Simulation summary

At the r2SCAN level, an O atom (bonded to 2 Ga and 1 Zn; 3.28 Å from the defect) at interstitial H (charge -1; as H on metal; nearest metals Zn at 1.6 Å, Zn at 1.7 Å, Zn at 2.5 Å, Zn at 2.9 Å and Zn at 3.1 Å) in reduced-density amorphous InGaZnO4 (ρ = 5.53 g cm⁻³) (remark: not checked against measurements; a learned potential made the glass; usually not the lowest form at this charge; includes a lasting rearrangement of the glass; without the cell's charged background, about 0.2 eV higher per unit of positive charge; with the core hole its sign may differ) shows an O 1s XPS binding energy shift (initial-state approximation) referenced to the mean of all O sites in the defect-free film of 0.22 eV and an initial-state O 1s core-level shift (CLS) from the same atom's binding energy in the pristine structure of 0.00 eV.